According to HSE, ScRh3B2 (P6/mmm) has a bulk modulus of 242 GPa.
At the GGA-PBEsol level, AgCd2InS4 (I-42m) shows a bulk modulus of 62 GPa.
At the PET-MAD-S 1.6 (machine-learned potential) level, ScCuPtSn (F-43m) shows a bulk modulus of 116 GPa.
According to PET-OMAD-S (machine-learned potential), Au2InAg2Sb (P-4m2) has a bulk modulus of 85 GPa.
According to PET-OMat-S+D3(BJ) (machine-learned potential), HfZrPt2S8 (C2/m) has a bulk modulus of 47 GPa.
According to PET-OMat-S (machine-learned potential), AlGeP (P3m1) has a bulk modulus of 72 GPa.
According to GGA-PBEsol, PbTiTeO6 (P312) has a bulk modulus of 101 GPa.
According to GGA-PBEsol, Mg3Ir2RhSi3 (P-62m) has a bulk modulus of 150 GPa.
At the GGA-PBEsol level, Na2LiSbS4 (P-42m) shows a bulk modulus of 8 GPa.
At the SevenNet-0 (machine-learned potential) level, Sc3NiAl5 (P-62m) shows a bulk modulus of 92 GPa.
At the MACE-MPA-0 (machine-learned potential) level, CuNb2S6 (P-1) shows a bulk modulus of 34 GPa.
At the HSE level, CaRh3Ga2 (P6/mmm) shows a bulk modulus of 137 GPa.